* amorphous oxide of In and Ga in the atomic ratio 1:2, Ga atom (bonded to 5 O; to 4 O without the defect; 3.85 Å from the defect) at interstitial H (charge -1; as a hydroxyl; nearest metals Ga at 2.5 Å, In at 2.7 Å, Ga at 2.8 Å, Ga at 3.0 Å and In at 3.1 Å): LAK on r2SCAN geometries (remark: such values missed their lab check; a learned potential made the glass; metals trap two of the electrons, and in HSE06 such forms are almost never as stable as charge +1; the sign means little, as η is near 1) quadrupole coupling C_Q of ⁷¹Ga -14.7 MHz
* amorphous oxide of Ga and Zn in the atomic ratio 2:1, Ga atom (bonded to 4 O; 2.71 Å from the defect) at interstitial H (charge -1; as H on metal; nearest metals Ga at 1.6 Å, Ga at 2.7 Å, Zn at 3.0 Å, Zn at 3.0 Å and Ga at 3.1 Å): LAK on r2SCAN geometries (remark: such values missed their lab check; a learned potential made the glass; usually not the lowest form at this charge; the sign means little, as η is near 1) quadrupole coupling C_Q of ⁷¹Ga 16.5 MHz
* amorphous oxide of Ga and Zn in the atomic ratio 5:1, Ga atom (bonded to 5 O; to 4 O without the defect; 2.79 Å from the defect) at an O vacancy (charge +2; the missing O was bonded to 3 Ga; nearest metals Ga at 1.5 Å, Ga at 2.0 Å, Ga at 2.8 Å, Ga at 3.0 Å and Ga at 3.4 Å): r2SCAN meta-GGA (remark: such values missed their lab check; a learned potential made the glass) quadrupole coupling C_Q of ⁷¹Ga -14.1 MHz, field-gradient asymmetry η 0.58
* a-In–Ga–Zn–O with cation ratio In:Ga:Zn = 2:3:1, Ga atom (bonded to 4 O at 1.82 to 1.89 Å), defect-free, melt-quenched sample 6: LAK on r2SCAN geometries (remark: such values missed their lab check; a learned potential made the glass) quadrupole coupling C_Q of ⁷¹Ga 8.7 MHz
* a-Ga2O3, Ga atom (bonded to 4 O; to 5 O without the defect; 2.43 Å from the defect) at an O vacancy holding one H (charge +1; as H on metal; the missing O was bonded to 3 Ga; nearest metals Ga at 1.9 Å, Ga at 2.0 Å, Ga at 2.4 Å, Ga at 2.8 Å and Ga at 3.6 Å): HSE06 on r2SCAN geometries (remark: such values missed their lab check; a learned potential made the glass) quadrupole coupling C_Q of ⁷¹Ga 15.7 MHz
* amorphous oxide of In and Ga in the atomic ratio 1:5, Ga atom (bonded to 4 O; 3.50 Å from the defect) at an O vacancy holding one H (charge -1; as H on metal; the missing O was bonded to 1 In and 2 Ga; nearest metals Ga at 1.3 Å, Ga at 2.0 Å, In at 2.2 Å, Ga at 3.5 Å and Ga at 3.6 Å): r2SCAN meta-GGA (remark: such values missed their lab check; a learned potential made the glass; metals trap two of the electrons, and in HSE06 such forms are almost never as stable as charge +1) quadrupole coupling C_Q of ⁷¹Ga 26.7 MHz, field-gradient asymmetry η 0.86
* a-In–Ga–Zn–O with cation ratio In:Ga:Zn = 1:4:1, Ga atom (neighbours O at 1.79, 1.81 and 1.86 Å; H at 1.71 Å; nearest metal Zn at 3.05 Å; 1.71 Å from the defect) at an O vacancy holding one H (charge +1; as H on metal; the missing O was bonded to 1 In, 1 Ga and 1 Zn; nearest metals Ga at 1.9 Å, In at 2.1 Å, Zn at 2.2 Å, Ga at 3.5 Å and Zn at 3.6 Å): r2SCAN meta-GGA (remark: such values missed their lab check; a learned potential made the glass; the sign means little, as η is near 1) quadrupole coupling C_Q of ⁷¹Ga 27.2 MHz, field-gradient asymmetry η 0.93